DFT results

Within RPBE//r2SCAN+rVV10, the etch step (*Si)(*SiH)2SiF + HF(g) + HF(g) → (*SiH)2SiF2 + *SiH + HF(g) (HF breaking the Si-Si back bond, with a second HF as the proton's relay) on (110) surface of silicon with every outermost atom terminated by a single hydrogen atom (1.25 nm² slab model) (remark: r2SCAN+rVV10 missed its lab check on barriers) is found to have a ΔE‡ relative to the adsorbed reactants of 1.99 eV, an E(TS) − E(separated reactants) of 1.68 eV and an activation energy E_a of the reverse reaction from an intermediate of 2.40 eV. The etch step (*NH)2(*O)SiF + H2O(g) → (*NH)(*O)SiF(OH) + *NH2 (H2O breaking the Si-N back bond; NH in place of two of the site's O neighbours) on hydroxylated α-cristobalite SiO2(101) with 4.9 single silanols per nm² (A = 1.63 nm² per surface cell) was studied in r2SCAN+rVV10 (remark: this method missed its lab check on barriers), where its intrinsic barrier from the adsorbed state equals 1.40 eV, its energy of the transition state relative to the isolated reactants equals 0.73 eV and its reverse reaction barrier with an intermediate as the initial state equals 0.93 eV.